Computed values

[DFT-r2SCAN] TaNb₅N₆ in Cm, Bi_Nb (site 1 of 5), on 1 of 15 sublattice sites: density of states within about 0.4 eV of the Fermi level = 0.229 states/eV per atom
[DFT-PBEsol] ordered Si₀.₅Ge₀.₅O₂(110) in I4₁md, slab thickness = 8.6 Å: surface energy = 1.13 J/m2
[DFT-PBE] Fe₄NiPd₃B₈ in Cm: mean distance from Ni to its 7 nearest neighbours = 2.304 Å, mean distance from Pd to its 7 nearest neighbours = 2.340 Å
[PW91] Ca₃VCAs₂ in P-6m2, Ta_V, on 1 of 4 sublattice sites (remark: doubtful: it includes the strain energy of another functional's geometry): substitution energy = -0.43 eV
[DFT-PBE] GeSi₁₁ in Pmm2, Oᵢ⁰, supercell size: 24 atoms, chemical potential limit: Si-rich: defect formation energy = -2.65 eV
[DFT-PBE] In₂CO in R3m, Oᵢ⁰, 28-atom simulation cell, with respect to the elemental phases: defect formation energy = -1.19 eV
[HSEsol] ordered Hf₀.₅Zr₀.₅Cl₄ in P2: calculated band gap = 4.83 eV
[DFT-r2SCAN] Ti₂Ta₂NbVSi₁₂ in C2: density = 6.183 g/cm³, mean distance to the nearest neighbour = 2.538 Å, lattice constant a = 9.434 Å, lattice constant b = 13.04 Å, lattice constant c = 4.734 Å, β of the conventional cell = 120.1 °
[PBE+D3(BJ)] wurtzite InAs in P63mc, (11-20) surface, 4.4 Å film: ionization energy = 5.20 eV; vs experimental value: InAs (F-43m): ionisation energy 5.3 eV (photoemission threshold)
[DFT-PBEsol] Fe₂CoAl(110) in P4/mmm, slab thickness = 7.7 Å: net moment = 1.49 μB/atom
[HSE06@PBE] Sb₂Ge₃O₉, Al_Ge in a sheet, on 1 of 6 sublattice sites: calculated widest gap near the Fermi level = 4.423 eV, calculated gap between filled and empty levels = 1.057 eV, net spin moment of the cell = 0.999 μB, largest spin moment on one atom = 0.156 μB
[DFT-PBE] NbWSe₂Te₂ in P-6m2, Ta_W, 11.1% Ta substitution (remark: doubtful): density of states within about 0.4 eV of the Fermi level = 0.538 states/eV per atom
[DFT-PBE] CaF₂ in I4/mmm, Cuᵢ⁰, 24-atom supercell at +1% (001) epitaxial strain: largest shift of a host atom = 0.097 Å
[DFT-PBE] RhCo(10-10) in P6₃/mmc, slab thickness = 9.2 Å: surface energy = 1.92 J/m2
[HSE06@PBE] GaSBr in Pmmn, sheet, 1 layer: electron affinity = 4.69 eV
[PET-OMAD-S (machine-learned potential)] beta-Ge₃N₄ in P6₃/m: volume = 12.4 Å³/atom
[PBE+D3(BJ)] BiSb₃Te₆ in Cm, sheet, thickness of 2 layers: electron affinity = 4.32 eV
[PBE+D3] BiSeBr in Pnma, Hᵢ⁰, 24-atom supercell: calculated widest gap near the Fermi level = 1.266 eV, calculated gap between filled and empty levels = 0.000 eV; vs experimental value: undoped BiSeBr (Pnma): optical gap 1.54 eV (light polarised E perpendicular to c)
[DFT-PBE] fluorite-type CoSi₂(111) in Fm-3m, slab thickness = 15.3 Å (remark: doubtful: it includes the strain energy of another functional's geometry): surface energy = 1.46 J/m2
[DFT-PBEsol] Pb₄SnS₄Te in Cm, Oᵢ⁰, 30-atom simulation cell, with respect to the elemental phases (remark: doubtful): defect formation energy = -0.66 eV
[DFT-r2SCAN] ordered SnS₀.₇₅Se₁.₂₅ in P1, In_Sn (site 3 of 4), on 1 of 8 sublattice sites (remark: doubtful: it includes the strain energy of another functional's geometry): substitution energy = 0.42 eV
[DFT-PBE] ordered Sc₀.₅In₀.₅N(110) in P4/mmm, slab thickness = 9.2 Å: ionization energy = 3.88 eV
[DFT-PBEsol] MoAs in P6₃/mmc, P_As, 25% P substitution: density of states within about 0.4 eV of the Fermi level = 0.482 states/eV per atom
[DFT (LDA)] InSb₃Te₆ in R3m, As_Te (site 2 of 6), on 1 of 24 sublattice sites (remark: doubtful): density of states within about 0.4 eV of the Fermi level = 0.191 states/eV per atom